Computed values

Within r2SCAN meta-GGA, N on O's site in amorphous InGaZnO4 (at an O site originally bonded to Zn at 1.96 Å, In at 2.03 Å, In at 2.08 Å) (remark: a learned potential made the glass; not checked against measurements, and a related check on crystals missed; a single hole may be bound too weakly; one site in one model; in a larger cell the conduction band may take its electrons) is found to have a (-1/0) acceptor level below the conduction band of -0.12 eV and a (-1/0) acceptor level above the valence band of 1.37 eV.
Within r2SCAN+rVV10, (O₂)_N in free-standing monolayer h-BN (remark: the conduction band edge is a weakly bound state; such values missed their lab check) is found to have a (0/+1) donor level below the conduction band of 5.46 eV and a (-1/0) acceptor level below the conduction band of 3.38 eV.
Within HSE06 (relaxed in HSE06), interstitial O in amorphous In-Ga-Zn oxide (In:Ga:Zn = 4:1:1) (at a site where it rests at charge 0 as a peroxide ion, with O bonded to Ga at 1.94 Å, Zn at 2.11 Å, In at 2.47 Å, and O bonded to In at 2.25 Å, In at 2.29 Å) (remark: a learned potential made the glass; not checked against measurements, and a related check on crystals missed; the RPA puts such levels lower in energy; one site in one model) is found to have a (-2/0) transition level below the conduction band of 0.74 eV.
Within HSE06 (relaxed in HSE06), the F_O defect in a-In-Ga-Zn-O with a cation ratio of In:Ga:Zn = 3:1:2 (at an O site originally bonded to Zn at 1.94 Å, Ga at 1.95 Å, Zn at 2.06 Å, In at 2.24 Å) (remark: a learned potential made the glass; not checked against measurements; one site in one model; may include the glass's own relaxation; includes a lasting rearrangement of the glass) is found to have a (-1/+1) transition level below the conduction band of -1.40 eV.
O vacancy in amorphous In–Ga–Zn–O with a cation ratio In:Ga:Zn of 1:1:2 (162-atom supercell, sample 2) was studied in DD-PBE0 (remark: a learned potential made the glass; not checked against measurements), where its defect level +2/0 below EC (positive = below the CBM), with each charge state at its minimum-energy site equals 0.23 eV.
Within DD-PBE0, chlorine incorporated in place of oxygen in an amorphous Ga-Zn-O network (Ga-to-Zn ratio of 1 to 5) (oxygen site, original nearest neighbors: Ga 1.84 Å, Zn 1.96 Å, Zn 2.06 Å, Zn 2.15 Å) (remark: a learned potential made the glass; not checked against measurements; one site in one model; the ion has left its site, so it's more like an interstitial near a neutral vacancy) is found to have a (-1/+1) transition level below the conduction band of 0.48 eV.
Within DD-PBE0, an interstitial O₂ molecule in 5:1:3 amorphous In-Ga-Zn oxide (ratio In:Ga:Zn) (at a site beside a void where it rests at charge 0 as a triplet O2 molecule, with O bonded to Zn at 2.47 Å, In at 2.64 Å, and O bonded to Zn at 2.40 Å) (remark: a learned potential made the glass; not checked against measurements, and a related check on crystals missed; one site in one model) is found to have a (-2/0) transition level below the conduction band of 1.01 eV.
the N_O defect in a-In-Ga-Zn-O with a cation ratio of In:Ga:Zn = 10:1:1 (O site, d(In–O) = 2.01, 2.12, 2.14 Å in the defect-free cell) was studied in r2SCAN meta-GGA (remark: a learned potential made the glass; not checked against measurements, and a related check on crystals missed; a single hole may be bound too weakly; one site in one model), where its (0/+1) donor level below the conduction band equals 0.46 eV, its (-1/0) acceptor level below the conduction band equals 0.05 eV, its (0/+1) donor level above the valence band equals 0.58 eV and its (-1/0) acceptor level above the valence band equals 0.98 eV.